When N_S (next to 1 Co and 3 Ni) in FeCoNi₄S₈ (space group No. 119) (1 of 16 replaced) is calculated with PET-OMat-S (machine-learned potential), the substitution energy is 2.3 eV. When Agᵢ× in Ag₇Sn (space group No. 225) (32-atom supercell) is calculated with BEEF-vdW (remark: doubtful), the density of states within about 0.4 eV of the Fermi level is 0.299 states/eV per atom. When a (010) slab of MnZnF₄ (space group No. 14) (4.8-Å-thick slab) is calculated with hybrid DFT (HSE06) (remark: not the ground state), the ionization potential is 8.0 eV. We ran BLYP on a (100) slab of D022 VPd₃ (space group No. 139) (7.6-Å-thick slab) (remark: not the ground state; doubtful) and found that its work function is 4.3 eV.